the third transition state in the aqueous cleavage of the Si-N bond of SiF2-NH in the ring SiF2NH(SiH2NH)3 (a cluster model of silicon nitride) by HF2⁻ (3 further explicit waters, etchant at 1 mol/L, associative path; at this point: Si-O forms) was studied in B3LYP-D4/C-PCM, where its Si-N distance (bond to the leaving group) equals 1.910 Å, its magnitude of the imaginary frequency equals 87 cm-1, its Si-O distance (forming bond) equals 2.698 Å and its angle between the forming bond and the bond to the leaving group equals 74 degrees.
Within LAK on r²SCAN+rVV10 geometries, 2H-MoTe2 (P63/mmc) substitutionally doped with bromine to 2.6×10²⁰ cm⁻³ (1% of the tellurium sites) (bulk layered material, dopants in the neutral charge state, periodically repeated, pristine-host r2SCAN+rVV10 cell, Cs (m) point symmetry at the dopant site, without SOC) (remark: not checked against measurements; another form is close in energy, and other methods may prefer it) is found to have a share of the conduction band edge on Br of 0.3 % and a spin splitting of the conduction band edge (minority minus majority) of -0.002 eV.
A substitutional P impurity at the Si site next to a Si monovacancy in 4H-SiC (4H host, defect with charge -3 and Cs point-group symmetry) was studied in r2SCAN (remark: the defect has a further local mode, which wasn't calculated), where its bond length P-C (the shortest at the defect) equals 1.693 Å and its net spin moment equals 0 μB.
Within HSE06, interstitial H near the interface of SiO2 on relaxed Si0.75Ge0.25(001) (5.8 Å into the amorphous SiO2 from interface 2, bonded to 1 O at charge +1, bonded to 1 Si at charge -1, Fermi level at the VBM of Si0.75Ge0.25, against H2 molecules) (remark: one site in one model; its depth differs with its charge; not checked against measurements) is found to have a formation energy (charge +1) of 1.23 eV and a formation energy (charge -1) of 2.26 eV.